Computed values

clean TiN(100) vs. amorphous Si₃N₄ (4.3 NH₂/nm², 4.3 NH/nm²), initial uptake of tricarbonyl(trimethylenemethane)ruthenium after the inhibitor acetylacetone (enol) (100 Pa; a full layer wherever it stays), p_precursor = 10 Pa / transition-state theory on rev-vdW-DF2//r2SCAN+rVV10 (no better than guessing on published processes) (remark: this method missed its lab check on sticking probabilities; first steps on ideal surfaces, not a film's selectivity; one patch of a glass that a learned potential made; the limits are for a further step that takes 1 s or no time; the slab has a lower form; this approach missed its lab check on selectivity; uptake on TiN(100) may be too low) / lower limit of log10 of the uptake rate on TiN(100) over that on Si₃N₄ at 150 °C: -34.6 / lower limit of log10 of the uptake rate on TiN(100) over that on Si₃N₄ at 250 °C: -28.3 / lower limit of log10 of the uptake rate on TiN(100) over that on Si₃N₄ at 350 °C: -24.1 / log10(r_TiN(100)/r_Si₃N₄) upper bound (150 °C): -29.4 / log10(r_TiN(100)/r_Si₃N₄) upper bound (250 °C): -22.8 / log10(r_TiN(100)/r_Si₃N₄) upper bound (350 °C): -19.5